Calculated properties

Formula & Space group & Theory & Remark & Result & observed \\
\hline
B2 AlCo & Pm-3m & r²SCAN & - & volumetric mass density 6.28 g/cm³; DOS at the Fermi level 0.20 per eV per atom & density = 6.14 g/cm³ (B2, from lattice parameters) \\
CuBi2O2Br3 & Imm2 & r2SCANh & - & formation enthalpy -1.0 eV per atom & - \\
Sn2Ag4BaSb2 & I4/mmm & r2SCAN+rVV10 & - & formation enthalpy -0.2 eV per atom & - \\
NbLiF6 & C2221 & r²SCAN & - & formation enthalpy -3.3 eV per atom & - \\
NaMnF4 & C2/c & r2SCAN+U+rVV10 & - & calculated smallest valence-to-conduction band separation at the same k-point 3.04 eV & - \\
PtZr7Mg2 & P4mm & r²SCAN & - & volume per atom 22 Å3/atom & - \\
NiLaCaO4 & I4mm & r2SCAN+rVV10 & the magnetic order is undecided & largest atom-resolved magnetic moment 0.96 Bohr magnetons; μ_0M 0.14 T; magnitude of the spin polarisation of the Fermi-level density of states 100 %; energy by which FM order is favored over the best competing order 2 meV per magnetic atom & - \\
Ba2CsBr5 & I4/mcm & r2SCAN+rVV10 & - & calculated smallest valence-to-conduction band separation at the same k-point 4.76 eV & - \\